{"formula": "PtAg", "sg": "Pm", "xc": "RPBE", "DOS within ~0.2 eV of E_F [states/eV per atom]": 0.626}